Calculated properties

[r2SCAN+U] Na2Cr(AsO4)(CO3) (P21/m, No. 11): per-atom electron population of the occupied Cr(3d) states = 4.1, occupied Cr 3d band center relative to the valence band maximum = -1.81 eV, per-atom electron population of the occupied C(2p) states = 1.4, occupied C 2p band center relative to the valence band maximum = -6.12 eV, per-atom electron population of the occupied As(4s) states = 0.5, occupied As 4s band center relative to the valence band maximum = -9.01 eV